rhombohedral ZrTi6Si4 [R-3m] by DFT-PBEsol => volume 15.5 Å³ per atom
TaMoN [R3m], (11-20) surface, 5.9 Å film by r²SCAN+SOC => density of states within about 0.2 eV of the Fermi energy 0.575 states/eV per atom
trigonal Pt2Pd7 [P-31m], neutral Pt vacancy (V_Pt), 27-atom supercell, Pd-rich conditions by r²SCAN+SOC (remark: doubtful: it includes the strain energy of another functional's geometry) => formation energy E_f 1.30 eV
tetragonal Ta3Ni2(110) [I4/mmm], 4.5 Å thin film by HSEsol => density of states within about 0.2 eV of the Fermi energy 0.800 states/eV per atom
tetragonal BaCaRh2Ge2 [P4mm], As incorporated on the Ge sublattice (As_Ge) (site 2 of 2), 1 out of 8 by HSE12s (remark: doubtful: the average over energy may be far from the value at the Fermi level itself, and can even change the other way) => density of states within about 0.4 eV of the Fermi energy 0.387 states/eV per atom
trigonal Cs2ThI6 [P-3m1] by DFT-HSE06 => volume 51.1 Å³ per atom
cubic V7Pt [Im-3m], Fe incorporated on the Pt sublattice (Fe_Pt), 1 out of 4 by DFT-HSE06 => substitution energy E_sub 2.25 eV
monoclinic Mg2La8In(110) [C2/m], 10.4 Å thin film by r²SCAN+SOC => density of states within about 0.2 eV of the Fermi energy 1.323 states/eV per atom